Computed values

Compound & Space group & Case & Method & Remark & Isotropic ¹⁷O hyperfine coupling a [MHz] & Axial ¹⁷O hyperfine coupling b (A∥ = a + 2b) [MHz] \\
\hline
alpha-quartz SiO$_{2}$ & #154 & O self-interstitial, charge -1, spin 1/2, about C1 symmetry, nucleus: O with 2 Si at 1.59 to 1.62 Å, 4.45 Å from the atom with the most spin & r²SCAN on HSE06 geometries & in a test radical the isotropic part was over 25% off the all-electron value & -10.4 & -2.73 \\